GaAl3As2P2 (P3m1, #156) was studied in HSE06, where its calculated band gap equals 2.10 eV. Within PBEsol, YScAlN3 (P3m1, #156) (uniaxially strained by -1% along [0001]) is found to have an energy relative to the unstrained cell of 1.413 meV/atom and a uniaxial stress, positive in tension of -3.889 GPa.